{"formula": "roterbärite (CuPdBiSe₃)", "case": "(0 1 0)-oriented surface, film 4.0 angstroms in thickness", "xc": "HISS", "theoretical E_g (direct) [eV]": 1.002}
{"formula": "Tl₂PdCl₃Br", "sg": "#38", "xc": "mBEEF", "theoretical E_LUMO − E_HOMO [eV]": 1.376}
{"formula": "Y8Bi2TeS5", "sg": "Immm", "xc": "WC", "theoretical band gap [eV]": 0.0}
{"formula": "Cr₅Te₄Se₄", "sg": "#12", "case": "iodine incorporated on the tellurium sublattice, sublattice concentration 1/8", "xc": "optB88-vdW", "D(E) averaged from about 0.4 eV below to about 0.4 eV above E_F [states/eV per atom]": 0.347, "spin polarization near the Fermi level [%]": 79.80, "total spin magnetic moment of the cell [Bohr magnetons]": 29.1, "maximum atom-resolved spin moment [Bohr magnetons]": 3.223}
{"formula": "SrMg2P2O8", "sg": "P-3", "xc": "PBEsol", "stiffness matrix element C33 [GPa]": 116.1, "stiffness matrix element C44 [GPa]": 24.99, "ν_VRH": 0.344, "isotropic aggregate V_P [km/s]": 6.298, "speed of sound (shear waves, polycrystal) [km/s]": 3.068, "Debye temperature from elastic wave velocities [K]": 422.8}
{"formula": "Mg₃Cd₃Se₄Te₂", "sg": "#156", "case": "arsenic incorporated on the tellurium sublattice (next to 4 Cd), sublattice concentration 1/8", "xc": "HSE06", "remark": "doubtful: it includes the strain energy of another functional's geometry", "energy of substitution [eV]": 1.6}
{"formula": "NiAg2Cu5", "sg": "Pmmm", "case": "Zn substituting for Cu (next to 2 Ag and 10 Cu), 1 in 20", "xc": "PET-OMAD-S (machine-learned potential)", "energy of substitution [eV]": -0.4}
{"formula": "cadmium monosulfide", "sg": "#160", "case": "phosphorus incorporated on the sulfur sublattice (site 3 of 3), sublattice concentration 1/12", "xc": "LDA", "remark": "doubtful: it includes the strain energy of another functional's geometry", "energy of substitution [eV]": 2.4}
{"formula": "Co₃Ag₂Cu₂", "sg": "#107", "xc": "EAM (force field)", "lowest zone-center optical phonon frequency (negative if imaginary) [1/cm]": 60.85}
{"formula": "Hf₃Zr₃FeSe₂", "sg": "#157", "xc": "r²SCAN", "lattice parameter a [Å]": 7.518, "c [Å]": 6.981, "ρ [g cm⁻³]": 9.941, "average nearest-neighbour interatomic distance [Å]": 2.711, "mean bond length at the Hf site for 2-fold coordination [Å]": 2.712}
{"formula": "TiSnS₄", "sg": "#30", "case": "indium incorporated on the tin sublattice, sublattice concentration 1/4", "xc": "GAM", "remark": "doubtful: it includes the strain energy of another functional's geometry", "energy of substitution [eV]": 0.3}
{"formula": "Nb₅W₂", "sg": "#139", "xc": "r²SCAN+SOC", "D(E) averaged from about 0.4 eV below to about 0.4 eV above E_F [states/eV per atom]": 0.963}
{"formula": "LiTlZnSe2", "sg": "C2/m", "case": "(010) surface, 8.3 Å film", "xc": "HSE06", "surface energy σ [J m-2]": 0.3}
{"formula": "LaTaO4", "sg": "Cmc21", "case": "Te substituting for Ta, 12.5% Te", "xc": "r²SCAN+D3(BJ)", "total spin magnetic moment of the cell [Bohr magnetons]": 1, "maximum atom-resolved spin moment [Bohr magnetons]": 0.145}
{"formula": "TaNb2C2", "sg": "R-3m", "case": "(11-20) surface, 9.4 Å film", "xc": "rev-vdW-DF2", "workfunction [eV]": 3.7}
{"formula": "Ca₂AlGaAs₂O₂", "sg": "#8", "xc": "HSE06", "theoretical band gap [eV]": 2.4}
{"formula": "RuPt₄Pd₃", "sg": "#139", "xc": "PBEsol", "theoretical band gap [eV]": 0.0}
{"formula": "zirconium tungstate", "case": "sulfur incorporated on the oxygen sublattice (1-fold site) in a sheet, sublattice concentration 1/24", "xc": "HSE12s", "theoretical width of the largest electronic gap close to E_F [eV]": 3.849, "theoretical E_LUMO − E_HOMO [eV]": 3.849}
{"formula": "TiV₃Mo₄Pd₄", "sg": "#107", "xc": "HSE06", "enthalpy of formation [eV atom⁻¹]": -0.3}
{"formula": "MgSn₃PbSe₅", "sg": "#8", "xc": "HSE06", "ρ [g cm⁻³]": 6.128, "average nearest-neighbour interatomic distance [Å]": 2.834, "lattice parameter a [Å]": 13.98, "lattice parameter b [Å]": 4.205, "c [Å]": 10.42, "lattice parameter β (conventional cell) [deg]": 119.7}
{"formula": "MgHgTe2", "sg": "I-42d", "case": "(110) surface, 13.7 Å film", "xc": "r²SCAN", "ionization potential (IP) [eV]": 5.6}
{"formula": "AgZn₅Ga₄", "sg": "#166", "xc": "BEEF-vdW", "remark": "doubtful", "D(E) averaged from about 0.4 eV below to about 0.4 eV above E_F [states/eV per atom]": 0.277}
{"formula": "Ge₂Sb₄STe₇", "sg": "#8", "case": "neutral tellurium vacancy (site 4 of 7), supercell of 42 atoms", "xc": "r²SCAN+rVV10", "average nearest-neighbor outward relaxation at the defect site [Å]": -0.111, "largest displacement magnitude among host-lattice atoms [Å]": 0.271}
{"formula": "La4Ir4Zn3Pd", "sg": "P2/m", "xc": "PET-OMAD-S (machine-learned potential)", "enthalpy of formation [eV atom⁻¹]": -0.7}